Simulation summary

| compound | space group | case | functional | result |
|---|---|---|---|---|
| LaOsSi3 | I4mm | - | rev-vdW-DF2 | D(E) averaged from about 0.2 eV below to about 0.2 eV above E_F 0.377 states/eV per atom |
| InSn2 | I4/mmm | - | rMS-RPBEl | D(E) averaged from about 0.2 eV below to about 0.2 eV above E_F 0.486 states/eV per atom; ⟨v_F⟩ 11.20 10⁵ m/s |
| Ge2Se3 | R-3 | - | LDA | D(E) averaged from about 0.2 eV below to about 0.2 eV above E_F 0.502 states/eV per atom |
| C5Si2TiV2 | P3m1 | - | AM05 | D(E) averaged from about 0.2 eV below to about 0.2 eV above E_F 0.493 states/eV per atom |
| AuPdSn | I4mm | - | HSE06 | D(E) averaged from about 0.2 eV below to about 0.2 eV above E_F 0.302 states/eV per atom; Voigt–Reuss–Hill shear modulus 16.68 GPa; aggregate Young's modulus Y (VRH) 47.86 GPa; elastic stiffness c11 124.0 GPa; elastic stiffness c12 114.7 GPa; elastic stiffness c13 113.5 GPa |
| Cd4SeTe3 | R-3m | - | r²SCAN+rVV10 | D(E) averaged from about 0.2 eV below to about 0.2 eV above E_F 0.359 states/eV per atom |
| C3NbTiW | P3m1 | - | N12 | D(E) averaged from about 0.2 eV below to about 0.2 eV above E_F 0.365 states/eV per atom |
| CaCu2Si | P63/mmc | - | r²SCAN+SOC | D(E) averaged from about 0.2 eV below to about 0.2 eV above E_F 0.327 states/eV per atom |
| SSnTe | P-6m2 | constrained to the TiSTe lattice | rVV10 | D(E) averaged from about 0.2 eV below to about 0.2 eV above E_F 0.476 states/eV per atom |
| MgSc3O | Pm-3m | - | r²SCAN | D(E) averaged from about 0.2 eV below to about 0.2 eV above E_F 0.520 states/eV per atom |
| InRhTe2 | R-3m | - | AM05 | D(E) averaged from about 0.2 eV below to about 0.2 eV above E_F 0.558 states/eV per atom; ⟨v_F⟩ 4.755 10⁵ m/s |
| AlGa2LaSb4 | C2/m | constrained to the InGa2AlSb4 lattice | HSE06 | D(E) averaged from about 0.2 eV below to about 0.2 eV above E_F 0.352 states/eV per atom |